Calculated properties

Compound & System & Functional & Remark & Result \\
\hline
P-doped Ge (Fd-3m, 3.4×10²⁰ cm⁻³, 0.781 at.% substitutional P) & regularly spaced neutral dopants, constrained to the pristine r2SCAN cell, no SO coupling, CBM assigned to the L point & TASK on r2SCAN geometries & the same calculation in HSE06 missed its lab check; the sampled k-points may miss some valleys & optical effective mass of the conduction electrons 0.156 mₑ; bare plasma energy 1.74 eV \\
the gas-phase dissociative ionization e⁻ + CrBr4 → CrBr3⁺ + Br + 2 e⁻ & - & B2GP-PLYP-D3(BJ)//ωB97X-D3(BJ) & not checked against measurements; the double hybrid and the other functionals disagree; spin-contaminated; a ground state's spin is unsure & thermodynamic threshold energy at 0 K 12.43 eV \\